crystal	space group	system	theory	remark	result	experiment
antifluorite Mg₂Sn	No. 225	at a pressure of 1 GPa	DFT (PBE)	-	density of states within about 0.2 eV of the Fermi level 0.074 states/eV per atom	-
Cr₃Ge	No. 221	(111)-plane biaxial strain: -2.25%	DFT (PBE)	doubtful: the average over energy may be far from the value at the Fermi level itself, and can even change the other way	density of states within about 0.2 eV of the Fermi level 1.357 states/eV per atom	-
MnBi	No. 194	(0001)-plane biaxial strain: +2.4%	DFT (r2SCAN)	-	density of states within about 0.2 eV of the Fermi level 0.371 states/eV per atom; mean Fermi velocity 5.920 10⁵ m/s; spin polarisation near the Fermi level 0.45 %; largest spin moment on one atom 3.806 μB	unstrained MnBi (NiAs type, P63/mmc): ordered moment = 3.8 μB (powder, for Mn, 293 K, magnetic form factor extrapolated to zero scattering vector, neutron diffraction)
ZrIr₃B₂	No. 191	-	DFT (r2SCAN)	-	density of states within about 0.2 eV of the Fermi level 0.358 states/eV per atom	-
InAlSe₂Te	No. 8	+0.75% uniaxial strain parallel to [100]	PBE+D3(BJ)	-	density of states within about 0.2 eV of the Fermi level 0.124 states/eV per atom; energy relative to the unstrained cell 0.236 meV/atom; uniaxial stress, positive in tension 0.423 GPa	-
Th₃Ge₂	No. 127	-	DFT (PBEsol)	-	density of states within about 0.2 eV of the Fermi level 0.834 states/eV per atom	-
Hf₃Mo₃Sn₂	No. 155	(11-20)-plane biaxial strain: +2.4%	MS2	-	density of states within about 0.2 eV of the Fermi level 0.977 states/eV per atom	-
TiVO₄	No. 65	-	DFT (PBE)	-	density of states within about 0.2 eV of the Fermi level 0.483 states/eV per atom; spin polarisation near the Fermi level 99.61 %; largest spin moment on one atom 0.765 μB	-
HfZr3Si4	Pm	-	DFT (LDA)	-	density of states within about 0.2 eV of the Fermi level 0.258 states/eV per atom	-
ZrAl	Pm-3m	-	revTPSS	-	density of states within about 0.2 eV of the Fermi level 1.102 states/eV per atom; mean Fermi velocity 3.505 10⁵ m/s	-
ScTaS₂	No. 164	(11-20)-plane biaxial strain: +1.5%	DFT (PBE)	doubtful	density of states within about 0.2 eV of the Fermi level 0.284 states/eV per atom; mean Fermi velocity 3.018 10⁵ m/s	-
PtPd₂	No. 164	-	AM05	-	density of states within about 0.2 eV of the Fermi level 1.915 states/eV per atom; mean Fermi velocity 3.113 10⁵ m/s	-